First-principles data

When Fe4B3 [C2/c] is calculated with PBEsol, the shortest distance from B to its first shell of neighbours is 1.816 Å and the longest distance from B to its first shell of neighbours is 2.344 Å.